Calculated properties

compound; symmetry; method; remark; result
Sn2Si6Ge5C3; C2, #5; MACE-MPA-0 (machine-learned potential); doubtful: it relaxed to a cell whose proportions differ from the given one's by over 8%; "Voigt–Reuss–Hill shear modulus 23.50 GPa; Young's modulus E in the Hill approximation 64.19 GPa; maximum phonon frequency at Γ (simulation cell) 566.1 cm⁻¹; E_mix (ref. SnSi3Ge4 and SnSi3C4, both Amm2) 274.9 meV atom⁻¹"
GaBAsSb; R3m, #160; PET-MAD-S 1.6 (machine-learned potential); -; "Voigt–Reuss–Hill shear modulus 58.25 GPa; Young's modulus E in the Hill approximation 140.9 GPa; second-order elastic constant C11 164.6 GPa; second-order elastic constant C12 39.61 GPa; second-order elastic constant C13 32.24 GPa; second-order elastic constant C33 191.5 GPa"